First-principles data

Cu3Mn5Cl16 [Cm]; r2SCAN+U; magnetization 0.087 T